Formula & Space group & Functional & Total magnetic moment per atom [μB/atom] \\
\hline
RbTlCl$_2$ & Fm-3m & r2SCAN+rVV10 & 0.0 \\
RbYTe$_2$ & R-3m & r²SCAN & 0.0 \\
WO$_2$Cl$_2$ & Pnma & GGA-PBE & 0.0 \\
CsNaAs$_2$O$_6$ & P1 & r²SCAN & 0.0 \\
CaMnO$_2$ & Fd-3m & r2SCAN+U & 0.0 \\
Ti$_3$Mo$_2$C$_5$ & R-3m & GGA-PBE & 0.0 \\
Fe$_2$Se$_3$ & Pmmn & r²SCAN & 0.0 \\
Li$_2$Mn$_3$O$_2$Se$_2$ & P2$_1$/m & r²SCAN & 0.0 \\
CsKFe$_4$O$_7$ & P312 & r²SCAN & 0.0 \\
KCdAs & P-6m2 & r²SCAN & 0.0 \\
Lu12Co5Pd2 & Imm2 & r²SCAN & 0.0 \\
Cs$_2$AuCl$_4$ & Cmmm & r2SCAN+rVV10 & 0.0 \\
PbLaO2Cl & I4mm & r2SCANh & 0.0 \\
defect chalcopyrite CdAl$_2$Se$_4$ & - & HSE & 0.0 \\
SrI2 & Pnnm & vdW-DF3-opt2 & 0.0 \\
Ca$_2$VO$_4$ & P-1 & r2SCAN+U & 0.0 \\